With r²SCAN, we obtain for Ru segregant at the Al-terminated Ir(111)/α-Al2O3(0001) coincidence interface (lowest-energy site, one solute atom per 0.77 nm², 3:1 surface unit cell match, twist angle 30°, Al2O3 strain -1.1% and -1.1%) (remark: an idealized interface, with no sites tried inside the Al2O3) a shortest Ru-Ir distance from the solute of 2.67 Å, a Bader charge of the Ru solute of 0.44 e and a Voronoi cell volume of the Ru solute of 13.8 Å^3.